Calculated properties

W on In's site in amorphous InGaZnO4 (mean over sites) was studied in DFT-HSE06 (remark: this method failed its lab check; a learned potential made the glass), where its effective on-site correlation energy U at charge +2 equals 0.70 eV.